DFT results

Compound  Space group  Theory  Result
tetragonal NbCo2Ga  P4/mmm  r2SCAN meta-GGA  near-Fermi-level density of states (DOS, window half-width ≈ 0.2 eV) 0.641 states/eV per atom; average electron speed at the Fermi level 4.275 10⁵ m/s
rhombohedral InBP2  R3m  DFT-LDA  near-Fermi-level density of states (DOS, window half-width ≈ 0.2 eV) 0.102 states/eV per atom